First-principles data

[PBE0-D3(BJ)] gas-phase reaction Ta(NtBu)(NEt2)3 → Ta(NtBu)H(NEt2)2 + EtN=CHMe: imaginary frequency of the transition state (absolute value) = 94 1/cm, R_TS(C-H) for bond breaking = 2.015 Å, R_TS(Ta-N) for bond breaking = 2.397 Å, R_TS(Ta-H) for bond formation = 1.839 Å
[PBE0-D3(BJ)] gas-phase reaction ZrBr4 + HF → ZrFBr3 + HBr: imaginary frequency of the transition state (absolute value) = 495 1/cm, R_TS(F-H) for bond breaking = 1.244 Å, R_TS(Zr-Br) for bond breaking = 2.855 Å, R_TS(Br-H) for bond formation = 1.611 Å, R_TS(Zr-F) for bond formation = 2.068 Å
[PBE0-D3(BJ)] the gas-phase reaction AlH2(OEt) → AlH2(OH) + C2H4: imaginary frequency of the transition state (absolute value) = 1932 1/cm, R_TS(C-H) for bond breaking = 1.384 Å, R_TS(O-C) for bond breaking = 1.890 Å, R_TS(O-H) for bond formation = 1.269 Å
[PBE0-D3(BJ)] gas-phase reaction Zr(NHEt)(NMe2)3 → Zr(NH2)(NMe2)3 + C2H4: imaginary frequency of the transition state (absolute value) = 1094 1/cm, R_TS(C-H) for bond breaking = 1.698 Å, R_TS(N-C) for bond breaking = 1.539 Å, R_TS(N-H) for bond formation = 1.157 Å
[PBE0-D3(BJ)] the gas-phase reaction Ti(NHMe)(OMe)3 → TiH(OMe)3 + HN=CH2: imaginary frequency of the transition state (absolute value) = 107 1/cm, R_TS(C-H) for bond breaking = 2.055 Å, R_TS(Ti-N) for bond breaking = 2.379 Å, R_TS(Ti-H) for bond formation = 1.746 Å
[PBE0-D3(BJ)] gas-phase reaction In(tBu)3 → InH(tBu)2 + Me2C=CH2: imaginary frequency of the transition state (absolute value) = 942 1/cm, R_TS(C-H) for bond breaking = 1.666 Å, R_TS(In-C) for bond breaking = 2.425 Å, R_TS(In-H) for bond formation = 1.873 Å
[PBE0-D3(BJ)] gas-phase reaction Ti(N(CH3)2)4 → Ti(CH3NCH2)(N(CH3)2)2 + HN(CH3)2: imaginary frequency of the transition state (magnitude) = 1416 1/cm, r(C···H) of the scissile bond in the transition structure = 1.447 Å, r(Ti···N) of the scissile bond in the transition structure = 2.117 Å, r(N···H) of the newly forming bond in the transition structure = 1.327 Å
[PBE0-D3(BJ)] gas-phase reaction SiH2Br2 + H2O → SiHBr2(OH) + H2: imaginary frequency of the transition state (absolute value) = 1349 1/cm, R_TS(O-H) for bond breaking = 1.132 Å, R_TS(Si-H) for bond breaking = 1.698 Å, d(H-H) of the forming bond in the transition state = 1.142 Å, R_TS(Si-O) for bond formation = 1.804 Å